Computed values

Within harmonic transition-state theory on r2SCAN+rVV10//rev-vdW-DF2, the elementary step CCHCCHO* + * → CCHCCO* + H* on Ru(10-11) (remark: the same calculation in rev-vdW-DF2 missed its lab check on barriers) is found to have a log10 of the forward rate constant in s⁻¹ at 200 °C of 7.0, a log10 of the forward rate constant in s⁻¹ at 300 °C of 8.0, a log10 of the forward rate constant in s⁻¹ at 400 °C of 8.8 and a log10 k_b (s⁻¹ per site, unit coverages) at 300 °C of 5.4. Within RPBE-D3//r2SCAN+rVV10, GeH4 adsorbed on dried amorphous SiO2, with strained, exposed Si and 1.4 free OH per nm² (coverage 0.69 per nm², intact) (remark: the same calculation in r2SCAN+rVV10 missed its lab check; one small patch, and a learned potential made the glass; the surface is metastable, as it has a lower form) is found to have an E_slab+ads − E_slab − E_ads,free of -0.29 eV. Within optB88-vdW//rev-vdW-DF2, O loss from MoOI* to give MoI* and O* on the Si-terminated (10-11) facet of hexagonal-phase MoSi2 (remark: this method puts whole depositions too far uphill) is found to have a reaction energy for separately adsorbed reactants and products of 0.17 eV. N at an interstitial site of the (101)[010] STGB in θ-CuAl2 (areal solute density 4.34 atoms/nm²) was studied in PBEsol + Landauer transport (remark: the same calculation in r2SCAN missed its lab check on pure metals' clean boundaries; a lower structure of the clean boundary exists; may not be converged), where its additional specific resistance due to the solute equals 0.221 fΩ m², its area-normalized resistance equals 0.859 fΩ m², its average probability of electron reflection equals 46.5 % and its area-normalized Landauer conductance equals 0.5412 ×10¹⁵ S/m². Within RPBE ΔSCF on r2SCAN+rVV10 geometries, an I atom (bonded to Si of the surface) of intact adsorbed SiH2I2 on bare NiSi(010), in the setting Pnma, whose b is the shortest axis (coverage 0.89 per nm²) (remark: not checked against measurements; the thin slab distorts; the surface is metastable, as it has a lower form; partly dissociated, with a bond stretched by over 18%; at best metastable, as a reacted form is lower) is found to have an I 3d5/2 CLS vs. Si-bonded I in gas-phase SiH2I2 (WF of the adsorbate-free surface added) of -2.37 eV. the gas-phase reaction ZnH(OMe) → Zn(OMe) + H was studied in a collision-limit estimate on PBE0-D3(BJ) (remark: not checked against measurements), where its log10(k∞,max/s⁻¹) at 200 °C equals -19.1, its log10(k∞,max/s⁻¹) at 300 °C equals -12.8 and its log10(k∞,max/s⁻¹) at 400 °C equals -8.4. Within r2SCAN+rVV10//rev-vdW-DF2, OH on Si-terminated NiSi2(111) (remark: the same calculation in rev-vdW-DF2 missed its lab check) is found to have a formation energy referenced to gas-phase H2O and H2 of -1.29 eV. Within transition-state theory on optB88-vdW//r2SCAN+rVV10, the reaction N-H* + MoCp2H2 → N-MoH2(C5H5)* + CpH (MoCp2H2 = bis(cyclopentadienyl)dihydridomolybdenum) on AlN(0001) with 3/4 ML NH2 and 1/4 ML NH3 on the top-layer Al atoms (1.00 nm² supercell, gas pressure 10 Pa) (remark: r2SCAN+rVV10 missed its lab check on sticking probabilities; the polar slab has an unscreened field) is found to have an Arrhenius activation energy E_a with the adsorbed state as initial state, T = 250 °C of 3.01 eV, a log10(k/s⁻¹) from the adsorbed state at 250 °C of -16.5 and a log10 of the reactive uptake coefficient at 250 °C of -26.8. scission of surface-bound CHCHO into surface-bound HCO and CH on Mo(321) was studied in harmonic transition-state theory on rev-vdW-DF2 (remark: this method missed its lab check on barriers), where its log10 of the forward rate constant in s⁻¹ at 200 °C equals 4.1, its log10 of the forward rate constant in s⁻¹ at 300 °C equals 5.7, its log10 of the forward rate constant in s⁻¹ at 400 °C equals 6.8 and its log10 k_b (s⁻¹ per site, unit coverages) at 300 °C equals 3.7. the insertion SiF4(g) + SiCl2(g) → SiCl2FSiF3(g) was studied in ωB97X-D3(BJ), where its Hirshfeld charge on the less positive Si at the reaction site in the product equals 0.35 e and its Hirshfeld charge on the more positive Si at the reaction site in the product equals 0.50 e. Si on Y's site next to interstitial O in cubic Y2O3 (Ia-3) (charge +1, on the Y site with 6 O at 2.25 to 2.33 Å) was studied in r2SCAN, where its Bader atomic charge at a single O site (distance to defect centre: 3.1 Å) equals -1.42 e, its average Bader charge of 4 Y atoms 3.4 Å from the defect center equals 2.21 e, its Bader atomic charge at a single Y site (distance to defect centre: 3.6 Å) equals 2.21 e, its Bader atomic charge at a single O site (distance to defect centre: 3.7 Å) equals -1.46 e, its Bader atomic charge at a single Y site (distance to defect centre: 3.7 Å) equals 2.21 e and its Bader atomic charge at a single O site (distance to defect centre: 3.8 Å) equals -1.46 e. the Si-N bond-breaking reaction in wet etching of silicon nitride (modeled as a Si(OH)3-NH2 cluster) by aqueous OH⁻ with N(CH3)4⁺ (associative reaction path, 1 M etchant as a preformed complex, 3 added explicit waters) was studied in PBE0-D3(BJ)/SMD//B3LYP-D4 (remark: this method missed its lab check; in ωB97M-V/SMD it lies below a neighboring minimum, so is no barrier from that side), where its relative Gibbs energy of the third transition state (hydrogen transfer, 25 °C, separated reactants = 0) equals -3.9 kJ/mol and its fourth transition-state free energy with respect to infinitely separated reactants (silicon–nitrogen bond cleavage, 25 °C) equals -5.2 kJ/mol. a supported Mo_4 cluster on hydroxylated α-Al2O3(0001) at a bridging-OH density of 15.3 nm⁻² (most stable structure located, not reacted with the substrate) was studied in PBEsol (remark: the same calculation in r2SCAN+rVV10 missed its lab check; rests on an intact structure that is metastable against reacting with the surface), where its energy gain per atom on clustering of isolated adatoms (positive if clustering is favorable) equals 3.15 eV and its single-atom removal energy, referenced to an isolated adatom on the surface equals 4.30 eV. Within HSE06 ΔSCF on r2SCAN+rVV10 geometries, a Cl atom (bonded to Ge of the surface) of reacted Cl2 (split into Cl (on Ge) and Cl (on Si)) on H-terminated Si0.5Ge0.5(100)-(2×1) (one H per dimer atom) (adsorbed at an areal density of 0.82/nm²) (remark: one random arrangement of the alloy; other products may be lower) is found to have a Cl 2p3/2 binding energy (referenced to the vacuum level of the adsorbate-free surface, calibrated to one measured line) of 203.25 eV. A native Si interstitial in beta-Si3N4 (total magnetic moment 1 μB for q = -3 and 0 μB for q = -4, metastable configuration at q = -3) was studied in HISS + one-dimensional multiphonon theory with HSE06 coupling (remark: an unsure charge correction; the repulsion is overstated; such values missed their lab check badly, and real capture can be far faster), where its electron trapping cross-section at 300 K, direct multiphonon mechanism, trap charge -3 before capture equals 1.2e-22 cm². gaseous MoBr3⁺ (triplet, cation of: molybdenum tribromide) was studied in ωB97M-V//ωB97X-D3(BJ) (remark: the singlet is spin-contaminated, so the true gap may differ much), where its singlet–triplet electronic energy gap (E_S − E_T) equals 0.22 eV. Within r2SCAN, a Ga atom (bonded to 4 O; 3.71 Å from the defect) at an O vacancy (charge +2; the missing O was bonded to 3 Ga; nearest metals Ga at 2.0 Å, Ga at 2.1 Å, Ga at 2.7 Å, Ga at 3.0 Å and Ga at 3.0 Å) in amorphous Ga2O3 (remark: not checked against measurements; a learned potential made the glass; without the cell's charged background, about 0.2 eV higher per unit of positive charge; with the core hole its sign may differ) is found to have an initial-state Ga 1s core-level binding energy shift relative to the Ga average in the defect-free film of 0.30 eV and an initial-state gallium 1s core-electron binding energy minus that of the same atom without the defect of 0.26 eV. Within PBEsol, the fcc Rh(111) / 1 atomic plane of bcc Ta(110) / fcc Rh(111) junction (bottom layer first, near-coincidence cell with 11, 9 and 11 surface unit cells, strain no more than 0.4%, twist angles between neighbouring crystals' close-packed directions θ_1 = 5°, θ_2 = 5°, leads mutually twinned) (remark: the same calculation in r2SCAN missed its lab check; an idealized interface) is found to have an adhesion energy per unit area between the Ta and the upper Rh of 6.09 J m⁻². A Ga atom (bonded to 5 O at 1.86 to 1.97 Å) in amorphous Ga-Zn mixed oxide with a molar Ga-to-Zn ratio of 2:1 (sample 2, generated by quenching, no defect introduced) was studied in HSE06 on r2SCAN geometries (remark: such values missed their lab check; a learned potential made the glass), where its quadrupole interaction constant C_Q of the ⁷¹Ga nucleus equals 15.4 MHz. Within scalar-relativistic r2SCAN, an isolated pair of neutral Co and Os atoms (lowest electronic state found, positive if the Os end is positive) is found to have a dipole at 1.4 Å internuclear separation of -0.14 D, a dipole at 1.5 Å internuclear separation of 0.65 D, a dipole at 1.6 Å internuclear separation of 0.32 D, a dipole at 1.8 Å internuclear separation of -0.39 D and a dipole at 2 Å internuclear separation of -1.09 D. Within DD-RSH-CAM, C on Sc's site in cubic Sc2O3 (Ia-3) (on the 24d site with 6 O neighbours at a mean 2.12 Å) is found to have a nearest-neighbour distance d_NN of C (neighbour: O), charge +1 of 1.27 Å, a displacement of C from the lattice site in charge state +1 of 1.09 Å, a nearest-neighbour distance d_NN of C (neighbour: O), charge -1 of 1.29 Å and a displacement of C from the lattice site in charge state -1 of 1.59 Å. An ordered monolayer of the carboxylic acid C13H26O2 (R-COOH → RCOO* + H*, R = dodecyl, H* on a surface anion) on bare monoclinic HfO2(001) (2.53 molecules per nm², 2 per cell) was studied in r2SCAN+rVV10 on rev-vdW-DF2 geometries (remark: this kind of calculation missed its lab check; such changes were mostly too negative; includes a rearrangement of the surface), where its change in work function after coating, taken as the vacuum-level step with band bending neglected equals -1.77 eV. Se-substitutional Ag in freestanding ML 2H-WSe2 was studied in dielectric-dependent range-separated hybrid r2SCAN (remark: such values missed their lab check), where its donor level (0/+1) above E_v equals 0.98 eV, its donor level (0/+1) below E_c equals 1.59 eV, its vacuum-referenced (+1/0) charge transition level equals -4.78 eV, its acceptor level (-1/0) above E_v equals 1.96 eV, its acceptor level (-1/0) below E_c equals 0.62 eV and its vacuum-referenced (0/-1) charge transition level equals -3.81 eV. Within r2SCAN+rVV10, Y-substituted m-phase HfO2 (P21/c) with an Y cation fraction of 6.25% and a compensating O-vacancy fraction of 1.56% (lattice-matched to the polar phase's (001) plane under +1% biaxial strain, own minimum-energy orientation, cation disorder from a single Hf30Y2O63 SQS) (remark: not checked against measurements) is found to have a shortest cell edge in the pseudocubic setting of 5.085 Å, an intermediate pseudocubic lattice parameter of 5.226 Å and a longest pseudocubic axis of 5.297 Å.